Computed values

Compound & Symmetry & System & Method & Remark & E_b,n (classical, CC diagram, q = +3 before capture) [eV] & non-radiative electron-capture barrier by Marcus theory, starting from charge state +3 [eV] \\
\hline
monoclinic zirconia & P21/c & Zr interstitial, net magnetization 1 μB (q = +3), 0 μB (q = +2) & HSE06 & such barriers missed their lab check, and real ones can be far lower & 0.41 & 0.25 \\